First-principles data

We ran DFT (PBEsol) on trigonal ordered Ti1.5Hf1.5C2 (P3m1) and found that its volume is 14 Å³ per atom.
We ran rVV10 on triclinic V2MoSe6 (P-1) (P-1 site ordering) and found that its density of states within about 0.4 eV of the Fermi level is 0.540 states/eV per atom and its energy relative to the C2/m order is 20.46 meV/atom.
When ZrPt4S4Se6 (P3m1) is calculated with rev-vdW-DF2, the volume is 21 Å³ per atom.
We ran DFT (r2SCAN) on monoclinic Pb3Be3S2Se4 (Cm) (uniaxial [010] strain of -1.5%) and found that its hole mass (harmonic mean over directions) is 0.604 m_e, its median energy of the optical transitions is 4.830 eV, its energy relative to the unstrained cell is 1.290 meV/atom and its uniaxial stress, positive in tension is -1.077 GPa.
When Cu4CdHgBr8 (Amm2) is calculated with GFN1-xTB (tight binding), the calculated smallest direct gap is 2.677 eV.
When cubic CsAsCl6 (F-43m) is calculated with PET-OMat-S (machine-learned potential), the longitudinal speed of sound in a polycrystal is 1.645 km/s, the transverse speed of sound in a polycrystal is 0.768 km/s and the elastic Debye temperature is 77.32 K.
When rhombohedral ordered Hg0.5Cd0.5S0.5Te0.5 (R3m) ((0001) biaxial strain, ε = +2%) is calculated with Stillinger-Weber (force field), the lowest optical phonon at the zone centre (negative if imaginary) is 55.33 cm⁻¹.
We ran rSCAN on tetragonal Li2CdSiSe4 (I-42m) and found that its volume is 24 Å³ per atom.
When wolframite-type nickel(II) molybdate (P2/c) is calculated with SevenNet-l3i5 (machine-learned potential), the volume is 11 Å³ per atom.
We ran HSE06+D3(BJ) on triclinic C12H8N2Se4 (P-1) and found that its calculated smallest direct gap is 1.383 eV and its hole mass (harmonic mean over directions) is 1.171 m_e.
When trigonal Ta2VSiC4 (P3m1) is calculated with RPA@r2SCAN, the formation energy is 0.1 eV per atom.
We ran DFT (r2SCAN) on orthorhombic TiNbRu4Co2 (Pmm2) and found that its volume is 13 Å³ per atom.
We ran HSE06+D3 on rhombohedral C4Cl3CoO4Pb (R3) and found that its volume is 21 Å³ per atom.
When rhombohedral TiNi2Si3 (R3m) is calculated with DFT (r2SCAN), the formation energy is -0.5 eV per atom.
We ran DFT (PBEsol) on LaLuAg2O6 (R32) and found that its volume is 13 Å³ per atom.
When tetragonal Hg2Be3S4Se (I-4m2) is calculated with PET-MAD-S 1.6 (machine-learned potential), the elastic constant C44 is 44.08 GPa, the Poisson's ratio (Hill average) is 0.291, the longitudinal speed of sound in a polycrystal is 4.739 km/s, the transverse speed of sound in a polycrystal is 2.570 km/s and the elastic Debye temperature is 319.8 K.
We ran hybrid DFT (HSE06) on MgCu2SiTe4 (Amm2) and found that its density of states within about 0.2 eV of the Fermi level is 0.098 states/eV per atom.
We ran evGW@r2SCAN on ZrSnS4 (P-4m2) and found that its calculated smallest direct gap is 2.143 eV.
We ran DFT (r2SCAN) on trigonal ordered Mo0.5W0.5S1.75Te0.25 (P3m1) (uniaxial [11-20] strain of +0.8%) and found that its calculated smallest direct gap is 1.157 eV.
When rhombohedral LaIrH6 (R-3m) is calculated with BLYP, the highest zone-centre vibration of the computed cell is 2069 cm⁻¹.
When tetragonal MnPtZn2 (P4/mmm) (external pressure of 2.5 GPa) is calculated with DFT (r2SCAN), the volume is 14 Å³ per atom.
When hexagonal TiIr3SiGe (P-6m2) is calculated with MACE-MPA-0 (machine-learned potential), the formation energy is -0.2 eV per atom.
We ran DFT (r2SCAN) on orthorhombic Pb2SnO4 (lead orthostannate) (Pnma) and found that its formation energy is -1.4 eV per atom.
We ran hybrid DFT (HSE06) on tetragonal ordered Cd0.6Hg0.4S0.6Te0.4 (I-4m2) and found that its calculated band gap is 0.8 eV.